- tetragonal KAlS2 (space group P-4m2): LDA formation energy -1.31 eV per atom
- tetragonal NiPt4Al5 (space group P4/mmm): PET-OMat-S (machine-learned potential) formation energy -0.88 eV per atom
- monoclinic HfZrS3Se (space group Cm): MACE-MPA-0 (machine-learned potential) (remark: doubtful: it includes the strain energy of another functional's geometry) formation energy -1.50 eV per atom
- monoclinic Ca2MnN2 (space group C2/m): MACE-MPA-0 (machine-learned potential) (remark: not the ground state) formation energy -0.82 eV per atom
- tetragonal Mn3AsTe4 (space group I-42m): HSE06 (remark: not the ground state; doubtful: it includes the strain energy of another functional's geometry) formation energy -0.31 eV per atom
- monoclinic GaAlSSe2 (space group Cc): PET-MAD-S 1.6 (machine-learned potential) formation energy -0.92 eV per atom
- tetragonal YAgNiGe2 (space group I-4m2): r²SCAN formation energy -0.47 eV per atom
- orthorhombic HfGe (space group Cmcm): HSE06 (remark: doubtful: it includes the strain energy of another functional's geometry) formation energy -0.70 eV per atom
- rhombohedral GaAuBi2 (space group R3m): rSCAN (remark: doubtful: it includes the strain energy of another functional's geometry) formation energy 0.11 eV per atom
- monoclinic Cs2KInI4 (space group P2/m): mBEEF formation energy -1.51 eV per atom
- rhombohedral LaPdAuAg (space group R3m): r²SCAN formation energy -0.62 eV per atom
- BaAg2SiS3Se (space group P1): optB88-vdW formation energy -1.01 eV per atom
- monoclinic K2GaAlO4 (space group P2/m): HSE06 formation energy -2.06 eV per atom
- hexagonal BaZnOPo (space group P6_3mc): PBEsol formation energy -1.53 eV per atom
- Zr4PtGa (space group I422): r²SCAN+SOC formation energy -0.67 eV per atom
- anti-ThCr2Si2-type Er2BiO2 (space group I4/mmm): r²SCAN formation energy -2.58 eV per atom
- rhombohedral GeSn2S3Se3 (space group R3): HSE06+D3(BJ) formation energy -0.43 eV per atom
- monoclinic CuAuC8N6 (space group Cm): mBEEF (remark: doubtful: it includes the strain energy of another functional's geometry) formation energy 0.44 eV per atom
- orthorhombic In3PAs2 (space group Pmm2): LDA (remark: doubtful: it includes the strain energy of another functional's geometry) formation energy -0.20 eV per atom
- orthorhombic W2Mo4CoRu3 (space group Amm2): r²SCAN+rVV10 formation energy 0.13 eV per atom
- tetragonal Al2CTe (space group P-4m2): MACE-MPA-0 (machine-learned potential) (remark: doubtful: it relaxed to a cell whose proportions differ from the given one's by over 8%) formation energy -0.10 eV per atom
- BaAgGaSn2 (space group I4mm): r²SCAN+SOC formation energy -0.46 eV per atom
- trigonal GaB3As3Sb (space group P3m1): SCAN formation energy 0.12 eV per atom
- cubic Al3Co4Si4 (space group I-43m): MS-B86bl formation energy -0.10 eV per atom